DFT results

compound, space group, system, method, remark, result
galena (PbS), Fm-3m, +2% biaxial strain in the (111) plane, r2SCAN meta-GGA, -, strain-induced change in total energy 5.400 meV per atom; ⟨σ∥⟩ (tension positive) 1.598 GPa
argutite (GeO2), -, uniaxial strain ∥ [001]: +0.8%, rigid-ion Morse (force field), -, strain-induced change in total energy 0.849 meV per atom; σ_uniaxial (tensile > 0) 3.609 GPa
ordered Ge0.25Si0.75, P-4m2, uniaxial strain ∥ [100]: +1.6%, r2SCAN meta-GGA, -, strain-induced change in total energy 2.613 meV per atom; σ_uniaxial (tensile > 0) 2.592 GPa
AgAlSe2, P-4m2, -1.5% biaxial strain parallel to (001), PET-OMAD-S (machine-learned potential), -, strain-induced change in total energy 1.816 meV per atom; ⟨σ∥⟩ (tension positive) -0.832 GPa
ordered Mg0.5Cd0.5Se, P-4m2, "ε_biax = -3.6% in the (001) plane, all other strains zero", DFT (PBEsol), -, strain-induced change in total energy 25.75 meV per atom; ⟨σ∥⟩ (tension positive) -4.479 GPa
MgSiO3 post-perovskite, -, shear strain of +2.25% between the [010] and [100] directions, r2SCAN+D3(BJ)-ATM, -, strain-induced change in total energy 1.107 meV per atom; shear stress 1.948 GPa
AlAs, -, "uniaxial strain ∥ [110]: +3%, transverse dimensions constant", CHGNet 0.3.0 (machine-learned potential), -, strain-induced change in total energy 5.486 meV per atom; σ_uniaxial (tensile > 0) 2.248 GPa
Na2ThP2, P-3m1, +3% uniaxial strain along [0001], PET-OMat-S+D3(BJ) (machine-learned potential), -, strain-induced change in total energy 3.084 meV per atom; σ_uniaxial (tensile > 0) 1.364 GPa
TaTe4, P4/mcc, shear strain of +2.25% between the [110] and [001] directions, PET-OMat-S (machine-learned potential), -, strain-induced change in total energy 0.476 meV per atom; shear stress 0.212 GPa
ordered Sn0.5Ge0.5, P-6m2, uniaxial strain ∥ [0001]: -2%, GFN1-xTB (tight binding), -, strain-induced change in total energy 3.069 meV per atom; σ_uniaxial (tensile > 0) -1.774 GPa
AlGaSb2O8, P2, "+1% biaxial strain in the (001) plane, other dimensions held", r2SCAN meta-GGA, -, strain-induced change in total energy 3.125 meV per atom; ⟨σ∥⟩ (tension positive) 4.750 GPa
chalcopyrite ZnSnSb2, -, +2.4% biaxial strain parallel to (001), DFT-LDA, -, strain-induced change in total energy 7.600 meV per atom; ⟨σ∥⟩ (tension positive) 1.683 GPa
PtN2O2, R-3m, +4.5% biaxial strain parallel to (0001), DFT-LDA, doubtful: it relaxed to a cell whose proportions differ from the given one's by over 8%, strain-induced change in total energy 40.02 meV per atom; ⟨σ∥⟩ (tension positive) 11.22 GPa
TaNbMo6, P4/mmm, -1% biaxial strain in the (100) plane, PET-MAD-S 1.6 (machine-learned potential), -, strain-induced change in total energy 2.805 meV per atom; ⟨σ∥⟩ (tension positive) -2.899 GPa
Sn3TeSe8, R-3m, shear strain of +0.75% between the [11-20] and [0001] directions, r2SCAN+D3(BJ)-ATM, -, strain-induced change in total energy 0.033 meV per atom; shear stress 0.054 GPa
1T-HfS2, P-3m1, "+3% uniaxial strain along [1-100], other dimensions held", r2SCAN+D3(BJ), -, strain-induced change in total energy 8.927 meV per atom; σ_uniaxial (tensile > 0) 4.355 GPa